Calculated properties

rhombohedral chromium(III) chloride in R3̄, no. 148 by r2SCAN+U+rVV10 shifted to the HSE06 gap => ordinary refractive index at 589 nm 2.09, RI at 589 nm (along c) 2.00 [experimental value: CrCl3 (C2/m): refractive index = 2 (at 589 nm, only one index listed); CrCl3 (phase not stated): refractive index = 1.64 (at 589 nm)]
MgFe2(PO4)2 in C2/c by r2SCAN+U shifted to the HSE06 gap => real part of the refractive index for E ∥ b at 589 nm 1.72, index of refraction for 589 nm light polarized perpendicular to the bc-plane 1.72, RI at 589 nm (along c) 1.75
Na2CeCoF8 in P2/m by r2SCAN+U shifted to the HSE06 gap => refractive index at 589 nm in a direction 42° from the a axis 1.58, refractive index (589 nm, 45° from c) 1.62, real part of the refractive index for E ∥ b at 589 nm 2.01
Cs₂HfBr₄F₂ in I4/mmm, no. 139 by r2SCAN+rVV10 shifted to the HSE06 gap => ordinary refractive index at 589 nm 1.80, RI at 589 nm (along c) 1.68
Li3La2NpS6 in C2/m by r2SCAN shifted to the HSE06 gap => refractive index at 589 nm normal to the ab plane 2.37, refractive index at 589 nm in a direction 27° from the a axis 2.88, index of refraction at 27° to the b-axis for a wavelength of 589 nm 2.92
FrNiTiOF₅ in Imma, no. 74 by r2SCAN+U shifted to the HSE06 gap => index of refraction along a at a wavelength of 589 nm 1.93, real part of the refractive index for E ∥ b at 589 nm 1.64, RI at 589 nm (along c) 1.65
Zr₃O₃N₂ in Cm, no. 8 by r2SCAN shifted to the HSE06 gap => refractive index (589 nm, 39° from c) 2.29, real part of the refractive index for E ∥ b at 589 nm 2.34, refractive index at 589 nm in a direction 39° from the a axis 2.35
B-vanadium pentoxide by r2SCAN shifted to the HSE06 gap => refractive index (589 nm, 35° from c) 2.62, real part of the refractive index for E ∥ b at 589 nm 2.94, refractive index at 589 nm in a direction 21° from the a axis 3.29 [experimental value: V2O5 (Pmmn): refractive index = 2.42]
AgCd₂PaO₆ in C2/m, no. 12 by r2SCAN shifted to the HSE06 gap => refractive index (589 nm, 57° from c) 2.08, real part of the refractive index for E ∥ b at 589 nm 2.49, refractive index at 589 nm in a direction 31° from the a axis 2.62
BaH₂SiP₄O₁₄ in P1̄, no. 2 by r2SCAN shifted to the HSE06 gap => index of refraction at 21° to the b-axis for a wavelength of 589 nm 1.59, refractive index (589 nm, 41° from c) 1.61, refractive index at 589 nm in a direction 21° from the a axis 1.63
ZrSnSe₂S₂ in Pmn2₁, no. 31 by r2SCAN+rVV10 shifted to the HSE06 gap => index of refraction along a at a wavelength of 589 nm 3.77, real part of the refractive index for E ∥ b at 589 nm 3.62, RI at 589 nm (along c) 2.97
VTe₄ in P4/mcc, no. 124 by r2SCAN+rVV10 shifted to the HSE06 gap => ordinary refractive index at 589 nm 5.27, RI at 589 nm (along c) 3.90
HfSnO3 in R-3 by r2SCAN+rVV10 shifted to the HSE06 gap => ordinary refractive index at 589 nm 2.23, RI at 589 nm (along c) 2.08
Al₄SnSe₇ in Pmn2₁, no. 31 by r2SCAN+rVV10 shifted to the HSE06 gap => index of refraction along a at a wavelength of 589 nm 2.58, real part of the refractive index for E ∥ b at 589 nm 2.56, RI at 589 nm (along c) 2.64
C6H5FN2O4 in Pc by r2SCAN+rVV10 shifted to the HSE06 gap => refractive index at 589 nm in a direction 40° from the a axis 1.49, real part of the refractive index for E ∥ b at 589 nm 1.59, refractive index (589 nm, 44° from c) 1.86
C₁₂H₆F₂N₂O₂ in P1̄, no. 2 by r2SCAN+rVV10 shifted to the HSE06 gap => index of refraction at 26° to the b-axis for a wavelength of 589 nm 1.50, refractive index (589 nm, 29° from c) 1.99, refractive index at 589 nm in a direction 18° from the a axis 2.09
La₄Al₂O₉ in P2₁/c, no. 14 by r2SCAN shifted to the HSE06 gap => RI at 589 nm (along c) 1.88, real part of the refractive index for E ∥ b at 589 nm 1.88, index of refraction for 589 nm light polarized perpendicular to the bc-plane 1.89
AgZrCl5 in C2/c by r2SCAN+rVV10 shifted to the HSE06 gap => refractive index (589 nm, 19° from c) 1.97, refractive index at 589 nm in a direction 41° from the a axis 2.08, real part of the refractive index for E ∥ b at 589 nm 2.10
BaCoO₂Br in Cmcm, no. 63 by r2SCAN+U shifted to the HSE06 gap => index of refraction along a at a wavelength of 589 nm 1.95, real part of the refractive index for E ∥ b at 589 nm 1.74, RI at 589 nm (along c) 2.03
Ba₃La₂MoO₉ in P3̄m1, no. 164 by r2SCAN shifted to the HSE06 gap => ordinary refractive index at 589 nm 2.15, RI at 589 nm (along c) 2.17
Rb3K(O2)4 in I-42m by r2SCAN shifted to the HSE06 gap => ordinary refractive index at 589 nm 1.52, RI at 589 nm (along c) 1.55
Rb₂ZnBiH in P2₁/m, no. 11 by r2SCAN+rVV10 shifted to the HSE06 gap => index of refraction for 589 nm light polarized perpendicular to the bc-plane 2.81, RI at 589 nm (along c) 2.92, real part of the refractive index for E ∥ b at 589 nm 4.16
MnGaICl₄ in C2/m, no. 12 by r2SCAN+U+rVV10 shifted to the HSE06 gap => real part of the refractive index for E ∥ b at 589 nm 1.77, refractive index at 589 nm nearly normal to the bc plane 1.86, refractive index (589 nm, 8° from c) 1.91
Al2S2ICl in Cm by r2SCAN+rVV10 shifted to the HSE06 gap => refractive index at 589 nm in a direction 53° from the a axis 1.96, real part of the refractive index for E ∥ b at 589 nm 2.03, refractive index (589 nm, 28° from c) 2.10